Within SevenNet-l3i5 (machine-learned potential), AuCu4Mg2Zn2 [Imm2] is found to have an average volume per atom of 14.5 A^3/atom.
the ordered Mg0.4Zn0.6S (100) surface [Imm2] (3.9 Å film) was studied in r2SCAN, where its electron affinity equals 2.92 eV.
The (10-10) surface of Zr2V3Ir [P63/mmc] (8.9 Å film) was studied in HSE12s (remark: doubtful: it includes the strain energy of another functional's geometry), where its γ_surf equals 2.44 J m-2.
Within OFR2, Cu4Cd2TiSnSe4Te4 [Amm2] (remark: doubtful: the gap is so narrow that the bands may be inverted) is found to have an orientationally averaged effective hole mass (harmonic average) of 0.287 m₀.
Within vdW-DF-cx, a (110) surface slab of Y3Pt2Ni (about 12 Å thick ({110} on the underlying cubic axes), with Au for the outermost Pt) (remark: doubtful) is found to have a DOS within ~0.2 eV of EF of 0.563 states/eV per atom.
Y_Sc in ScInTe3 [Cc] (1 in 6) was studied in rVV10, where its energy of substitution equals -0.47 eV.
Ba4MgCuGe4O14 [P-4] was studied in MACE-MPA-0 (machine-learned potential), where its bulk modulus equals 70 GPa.
ordered WS0.5Se1.5 [Pmm2] was studied in r2SCAN+D3(BJ), where its unit-cell parameter a equals 3.264 angstrom, its lattice parameter b equals 12.95 angstrom and its c-axis lattice parameter equals 5.650 angstrom.
the Ta2Ge (101) surface [I4/mcm] (6.0 Å film) was studied in r2SCAN+D3(BJ), where its E_vac − EF equals 3.96 eV.
Within SOGGA, a neutral Si-on-C antisite (site 2 of 2) in Ge2Si3C3 [Amm2] (32-atom cell) is found to have a DOS within ~0.4 eV of EF of 0.122 states/eV per atom.
Within PBE0, v_Se^{×} (4-fold site) in Mg2Al2Se3Te2 [P-3m1] (36-atom cell) is found to have a computed widest gap in the density of states around EF of 2.824 eV and a computed HOMO-LUMO gap of 2.824 eV.
Within r2SCAN, the AgZnAsO4 (100) surface [I-4] (5.0 Å film) is found to have a γ_surf of 0.54 J m-2.
Pd2SnP [Pnma] was studied in r2SCAN, where its DOS within ~0.4 eV of EF equals 0.276 states/eV per atom.
Within HSE06+D3(BJ), Cd_Ta (site 2 of 2) in 4Hb-TaS2 (1 in 12) is found to have a DOS within ~0.4 eV of EF of 0.360 states/eV per atom.
Within PET-OMAD-S (machine-learned potential), the In3Al2N2P3 (010) surface [Imm2] (5.8 Å film) is found to have a γ_surf of 1.04 J m-2.
the Zr6RuIn (10-10) surface [R-3] (7.0 Å film) was studied in MACE-MPA-0 (machine-learned potential), where its γ_surf equals 1.41 J m-2.